With r²SCAN, we obtain for a lattice In atom given an initial recoil energy in indium phosphide (space group F-43m, #216) (bonded to 4 P, 144-atom cell at 0 K, kicked about 3° off [111], 3° from pointing at a bonded neighbour, on a line that passes 0.1 Å from the P atom 2.5 Å ahead, one trajectory after a recoil of 11.9 eV) (remark: not checked against measurements) a potential energy over the perfect crystal's (at the trajectory's highest frame) of 10.28 eV. With r2SCAN molecular dynamics, we obtain for a lattice N atom given an initial recoil energy in boron nitride (hexagonal BN structure, bonded to 3 B, 192-atom cell at 0 K, at r2SCAN+rVV10's lattice, kicked along [0.16 -1 0.84 0.47], 60° from pointing at a bonded neighbour, on a line that passes 1.0 Å from the N atom 4.2 Å ahead, one trajectory after a recoil of 24.8 eV) a potential energy over the perfect crystal's (at 27.23 fs) of 19.38 eV, a potential energy over the perfect crystal's (at 39.53 fs) of 16.83 eV, a potential energy over the perfect crystal's (at 60.14 fs) of 18.92 eV, a potential energy over the perfect crystal's (at 86.36 fs) of 17.72 eV and a potential energy over the perfect crystal's (at 132.57 fs) of 16.51 eV.